AlTi (P4/mmm, #123), CuAu-type (L1_0), balanced biaxial tension within (100), zero stress normal to the plane by RPBE => in-plane Cauchy stress (σ_1 + σ_2)/2 under 0.8% biaxial strain 1.24 GPa, in-plane Cauchy stress (σ_1 + σ_2)/2 under 2% biaxial strain 2.76 GPa, in-plane Cauchy stress (σ_1 + σ_2)/2 under 4% biaxial strain 4.97 GPa, in-plane Cauchy stress (σ_1 + σ_2)/2 under 6% biaxial strain 6.86 GPa, in-plane Cauchy stress (σ_1 + σ_2)/2 under 8% biaxial strain 8.19 GPa, in-plane Cauchy stress (σ_1 + σ_2)/2 under 9% biaxial strain 8.49 GPa